Computed values

We ran PBE0-D3(BJ) on r2SCAN+rVV10 geometries on the reaction Si-C + H2O → Si-OH + H-C of one molecule with one Si-C bond in non-crystalline SiOCN with 11 atom % H (represented by Si40O40N18C10H14) (one representative 1.88 Å bond forming angles of 106°, 106° and 129° at C, with 2 O, 1 N and 1 C substituents on the attacked Si and 2 H and 2 Si on the leaving C) (remark: the glass is a bond-switching model) and found that its theoretical zone-centre energy gap of the cell prior to the molecule's arrival is 6.04 eV, its theoretical Γ-point band gap of the supercell in the pre-reaction complex is 6.08 eV, its theoretical Eg (Γ point, TS) is 6.02 eV and its theoretical Eg (supercell, Γ, product state) is 6.07 eV.

When the reaction Si-O + NH3 → Si-NH2 + H-O of one molecule with one Si-O bond in amorphous Al2SiO5 (at one 1.61 Å bond picked as typical, with the attacked Si bonded to 4 O, and the leaving O to 1 Si and 1 Al at an angle of 150° to the bond) is calculated with PBE0-D3(BJ) on r2SCAN+rVV10 geometries (remark: a learned potential made the glass; the attacked bond doesn't fully break), the theoretical Eg (supercell, Γ, product state) is 6.42 eV.

When the reaction Si-O + HCl → Si-Cl + H-O of one molecule with one Si-O bond in OSG (SiCOH) with one methyl group per three Si atoms (modeled as Si30C10O55H30) (site selected as typical, Si–O distance 1.62 Å, first shell of 4 O for the attacked Si and 2 Si for the leaving O, Si–O–Si = 137°) is calculated with PBE0-D3(BJ) on r2SCAN+rVV10 geometries (remark: the glass is a bond-switching model), the theoretical zone-centre energy gap of the cell prior to the molecule's arrival is 7.95 eV, the theoretical Γ-point band gap of the supercell in the pre-reaction complex is 7.83 eV and the theoretical Eg (supercell, Γ, product state) is 7.97 eV.

When the reaction Si-H + HBr → Si-Br + H2 of one molecule with one Si-H bond in hydrogenated amorphous silicon nitride (SiN:H) with 20% H (modelled as Si44N62H26) (at one 1.47 Å bond picked as typical, with the attacked Si bonded to 1 H and 3 N, and the leaving H to 1 Si) is calculated with PBE0-D3(BJ) on r2SCAN+rVV10 geometries (remark: the glass is a bond-switching model; the highest of 2 saddles), the theoretical Eg (Γ point, TS) is 4.34 eV.

When the reaction P-O + HF → P-F + H-O of one molecule with one P-O bond in phosphosilicate glass (PSG) with P:Si = 1:8 (Si32P4O74 model) (at one 1.58 Å bond of the attacked PO4 unit, selected for low transition-state energy, the leaving O bridging 1 P and 1 Si at an angle of 137°) is calculated with PBE0-D3(BJ) on r2SCAN+rVV10 geometries (remark: the glass is a bond-switching model), the theoretical zone-centre energy gap of the cell prior to the molecule's arrival is 7.93 eV, the theoretical Γ-point band gap of the supercell in the pre-reaction complex is 7.89 eV and the theoretical Eg (supercell, Γ, product state) is 7.97 eV.

We ran PBE0-D3(BJ) on r2SCAN+rVV10 geometries on the reaction Zr-O + H2O → Zr-OH + H-O of one molecule with one Zr-O bond in amorphous-phase Zr2Al2O7 (one bond chosen for a low-lying TS, d(Zr–O) = 2.18 Å, ∠Zr–O–Zr = 104° and 133° from this bond, 6 O on the attacked Zr, 3 Zr on the leaving O) (remark: a learned potential made the glass) and found that its theoretical zone-centre energy gap of the cell prior to the molecule's arrival is 5.81 eV and its theoretical Γ-point band gap of the supercell in the pre-reaction complex is 5.88 eV.

When the reaction Si-O + HF → Si-F + H-O of one molecule with one Si-O bond in porous organosilicate glass (SiCOH) with two methyl groups to three Si (modelled as Si27C18O45H54) (at one 1.64 Å bond picked for a low transition state, with the attacked Si bonded to 3 O and 1 C, and the leaving O to 2 Si at an angle of 128° to the bond) is calculated with PBE0-D3(BJ) on r2SCAN+rVV10 geometries (remark: the glass is a bond-switching model), the theoretical zone-centre energy gap of the cell prior to the molecule's arrival is 7.82 eV, the theoretical Γ-point band gap of the supercell in the pre-reaction complex is 7.71 eV, the theoretical Eg (Γ point, TS) is 7.76 eV and the theoretical Eg (supercell, Γ, product state) is 7.75 eV.

When the reaction Zr-O + H2O → Zr-OH + H-O of one molecule with one Zr-O bond in amorphous-phase ZrO2 (a single typical 2.05 Å bond between the attacked Zr (bound to 7 O) and the leaving O (bound to 3 Zr, angles to the bond 98° and 140°)) is calculated with PBE0-D3(BJ) on r2SCAN+rVV10 geometries (remark: a learned potential made the glass), the theoretical zone-centre energy gap of the cell prior to the molecule's arrival is 5.95 eV and the theoretical Γ-point band gap of the supercell in the pre-reaction complex is 5.91 eV.

We ran r2SCAN+rVV10 on the reaction Si-O + HCl → Si-Cl + H-O of one molecule with one Si-O bond in organosilicate glass (SiCOH) with CH2 as a quarter of its bridges (modelled as Si32C16O48H32) (at one 1.63 Å bond picked for a low product, with the attacked Si bonded to 3 O and 1 C, and the leaving O to 2 Si at an angle of 148° to the bond) (remark: the glass is a bond-switching model) and found that its theoretical zone-centre energy gap of the cell prior to the molecule's arrival is 5.50 eV, its theoretical Γ-point band gap of the supercell in the pre-reaction complex is 5.51 eV, its theoretical Eg (Γ point, TS) is 5.39 eV and its theoretical Eg (supercell, Γ, product state) is 5.58 eV.

We ran r2SCAN+rVV10 on the reaction Si-N + HBr → Si-Br + H-N of one molecule with one Si-N bond in a-SiCN:H (39 at.% H, Si36N22C28H54) (N bound to 3 Si is displaced from Si with 3 N and 1 C ligands, at a single representative 1.77 Å bond forming Si–N–Si angles of 118° and 122°) (remark: the glass is a bond-switching model) and found that its theoretical zone-centre energy gap of the cell prior to the molecule's arrival is 3.94 eV and its theoretical Eg (supercell, Γ, product state) is 4.06 eV.

When the reaction Ti-O + H2O → Ti-OH + H-O of one molecule with one Ti-O bond in amorphous-phase SrTiO3 (one site chosen for a low-lying TS, bond length 1.8 Å, attacked Ti neighbors: 5 O, leaving O neighbors: 1 Ti + 3 Sr, angles to the bond: 94°, 105°, 156°) is calculated with PBE0-D3(BJ) on r2SCAN+rVV10 geometries (remark: a learned potential made the glass), the theoretical zone-centre energy gap of the cell prior to the molecule's arrival is 5.25 eV.

When the reaction Si-O + HF → Si-F + H-O of one molecule with one Si-O bond in Si28B6P4O75 model of BPSG with three B and two P for every 14 Si (site selected as typical, Si–O distance 1.61 Å, first shell of 4 O for the attacked Si and 2 Si for the leaving O, Si–O–Si = 137°) is calculated with PBE0-D3(BJ) on r2SCAN+rVV10 geometries (remark: the glass is a bond-switching model; the highest of 2 saddles), the theoretical Eg (Γ point, TS) is 7.70 eV.

We ran r2SCAN+rVV10 on the reaction Si-N + HCl → Si-Cl + H-N of one molecule with one Si-N bond in amorphous-phase Si3N4 (one bond chosen for a low-lying TS, d(Si–N) = 1.77 Å, ∠Si–N–Si = 108° and 123° from this bond, 4 N on the attacked Si, 3 Si on the leaving N) (remark: a learned potential made the glass; the molecule splits at another bond first; the attacked bond doesn't fully break) and found that its theoretical Eg (supercell, Γ, product state) is 2.97 eV.

We ran PBE0-D3(BJ) on r2SCAN+rVV10 geometries on the reaction Hf-O + HF → Hf-F + H-O of one molecule with one Hf-O bond in amorphous-phase Hf2Si2O5N2 (single representative site, Hf-O length 2.23 Å, attacked Hf coordination 3 O + 2 N, leaving O coordination 1 Si + 2 Hf, angles at O of 117 and 129 deg to the bond) (remark: a learned potential made the glass) and found that its theoretical zone-centre energy gap of the cell prior to the molecule's arrival is 4.85 eV.

We ran PBE0-D3(BJ) on r2SCAN+rVV10 geometries on the reaction Y-O + H2O → Y-OH + H-O of one molecule with one Y-O bond in amorphous-phase Y2O3 (at one 2.27 Å bond picked for a low product and as typical, with the attacked Y bonded to 7 O, and the leaving O to 4 Y at angles of 93°, 123° and 133° to the bond) (remark: a learned potential made the glass) and found that its theoretical zone-centre energy gap of the cell prior to the molecule's arrival is 6.05 eV and its theoretical Γ-point band gap of the supercell in the pre-reaction complex is 6.00 eV.

When the reaction Si-O + HF → Si-F + H-O of one molecule with one Si-O bond in low-density amorphous SiO2 (site selected as typical, Si–O distance 1.62 Å, first shell of 4 O for the attacked Si and 2 Si for the leaving O, Si–O–Si = 129°) is calculated with PBE0-D3(BJ) on r2SCAN+rVV10 geometries (remark: the glass is a bond-switching model), the theoretical zone-centre energy gap of the cell prior to the molecule's arrival is 8.21 eV, the theoretical Γ-point band gap of the supercell in the pre-reaction complex is 8.30 eV, the theoretical Eg (Γ point, TS) is 8.16 eV and the theoretical Eg (supercell, Γ, product state) is 8.19 eV.

We ran PBE0-D3(BJ) on r2SCAN+rVV10 geometries on the reaction Si-O + H2O → Si-OH + H-O of one molecule with one Si-O bond in amorphous SiO_x network with stoichiometry x = 1.5 (represented by Si44O66) (one reaction site chosen for its low-lying saddle point, scissile bond 1.64 Å, target Si with a first shell of 3 O and 1 Si, leaving O shared by 2 Si at an angle of 141°) (remark: the glass is a bond-switching model) and found that its theoretical zone-centre energy gap of the cell prior to the molecule's arrival is 4.58 eV, its theoretical Γ-point band gap of the supercell in the pre-reaction complex is 4.62 eV, its theoretical Eg (Γ point, TS) is 4.58 eV and its theoretical Eg (supercell, Γ, product state) is 4.58 eV.

When the reaction Si-N + NH3 → Si-NH2 + H-N of one molecule with one Si-N bond in non-crystalline SiBCN with 8 atom % H (represented by Si28B24N54C8H10) (single reaction site chosen for low ETS and low E_product, 1.84 Å bond, first shell of attacked Si: 4 N, of leaving N: 3 Si, θ at N = 108° and 129° relative to the bond) is calculated with r2SCAN+rVV10 (remark: the glass is a bond-switching model; this glass's gap and easiest reactions may be those of defects), the theoretical zone-centre energy gap of the cell prior to the molecule's arrival is 2.74 eV, the theoretical Γ-point band gap of the supercell in the pre-reaction complex is 2.82 eV, the theoretical Eg (Γ point, TS) is 2.76 eV and the theoretical Eg (supercell, Γ, product state) is 2.85 eV.

When the reaction Sn-O + HF → Sn-F + H-O of one molecule with one Sn-O bond in amorphous-phase SnO2 (a single typical 2.25 Å bond between the attacked Sn (bound to 6 O) and the leaving O (bound to 3 Sn, angles to the bond 106° and 118°)) is calculated with PBE0-D3(BJ) on r2SCAN+rVV10 geometries (remark: a learned potential made the glass), the theoretical zone-centre energy gap of the cell prior to the molecule's arrival is 3.08 eV.

When the reaction Si-C + NH3 → Si-NH2 + H-C of one molecule with one Si-C bond in a-SiCN:H (21 at.% H, Si46N32C26H28) (single typical site: bond length 1.9 Å, Si under attack with 2 N and 2 C neighbors, departing C with 2 H and 2 Si neighbors and angles to the bond of 107°, 110° and 112°) is calculated with PBE0-D3(BJ) on r2SCAN+rVV10 geometries (remark: the glass is a bond-switching model; this glass's gap and easiest reactions may be those of defects), the theoretical zone-centre energy gap of the cell prior to the molecule's arrival is 3.19 eV, the theoretical Γ-point band gap of the supercell in the pre-reaction complex is 2.97 eV and the theoretical Eg (supercell, Γ, product state) is 3.34 eV.

When the reaction Si-O + NH3 → Si-NH2 + H-O of one molecule with one Si-O bond in amorphous SiO2 containing one OH for every six silicon atoms (simulated as Si36O75H6) (one bond selected for low ETS, r = 1.63 Å, CN(attacked Si) = 4 O, CN(leaving O) = 2 Si, θ(Si–O–Si) = 138°) is calculated with PBE0-D3(BJ) on r2SCAN+rVV10 geometries (remark: the glass is a bond-switching model), the theoretical zone-centre energy gap of the cell prior to the molecule's arrival is 8.26 eV, the theoretical Γ-point band gap of the supercell in the pre-reaction complex is 7.77 eV, the theoretical Eg (Γ point, TS) is 7.28 eV and the theoretical Eg (supercell, Γ, product state) is 7.51 eV.

We ran r2SCAN+rVV10 on the reaction Si-N + HF → Si-F + H-N of one molecule with one Si-N bond in amorphous-phase Si4O5N2 (one representative 1.71 Å bond, attacked Si coordinated by 1 O and 3 N, leaving N by 3 Si at 113° and 119° to that bond) (remark: a learned potential made the glass; the attacked bond doesn't fully break) and found that its theoretical Eg (Γ point, TS) is 4.75 eV and its theoretical Eg (supercell, Γ, product state) is 4.54 eV.

We ran PBE0-D3(BJ) on r2SCAN+rVV10 geometries on the reaction Si-Si + NH3 → Si-NH2 + H-Si of one molecule with one Si-Si bond in hydrogenated a-SiC containing 42 atom % H (Si40C44H60 supercell) (local environment of one typical 2.33 Å bond: 1 H, 1 C and 2 Si around the attacked Si, 3 C and 1 Si around the departing Si, with angles of 99°, 103° and 114° to the bond at the latter) (remark: the glass is a bond-switching model) and found that its theoretical zone-centre energy gap of the cell prior to the molecule's arrival is 4.57 eV, its theoretical Γ-point band gap of the supercell in the pre-reaction complex is 3.63 eV, its theoretical Eg (Γ point, TS) is 3.96 eV and its theoretical Eg (supercell, Γ, product state) is 4.42 eV.

When the reaction Si-O + HF → Si-F + H-O of one molecule with one Si-O bond in amorphous Si2N2O (at one 1.64 Å bond picked as typical, with the attacked Si bonded to 1 O and 3 N, and the leaving O to 2 Si at an angle of 122° to the bond) is calculated with PBE0-D3(BJ) on r2SCAN+rVV10 geometries (remark: a learned potential made the glass; the attacked bond doesn't fully break), the theoretical Eg (supercell, Γ, product state) is 5.87 eV.